Q: What does r2SCAN on HSE06 geometries give for Ca on Al's site next to interstitial H in α-Al2O3 (space group R-3c) (charge -1, spin 1/2, about C1 symmetry, nucleus: Al with 6 O at 1.84 to 1.98 Å and 1 H at 1.91 Å, 1.91 Å from the atom with the most spin) (remark: this charge is never the stable one; the isotropic part lacks core polarization)?
A: The isotropic hyperfine parameter a for ²⁷Al is -29.4 MHz and the ²⁷Al anisotropic hyperfine constant b (A∥ = a + 2b) is 3.01 MHz.

Q: What does r2SCAN on HSE06 geometries give for Ti_Al-O_N in w-aluminum nitride (charge -1, spin 3/2, about C1 symmetry, nucleus: Al with 4 N at 1.85 to 1.90 Å, 5.23 Å from the atom with the most spin) (remark: the isotropic part lacks core polarization)?
A: The isotropic hyperfine parameter a for ²⁷Al is 17.1 MHz and the ²⁷Al anisotropic hyperfine constant b (A∥ = a + 2b) is 0.82 MHz.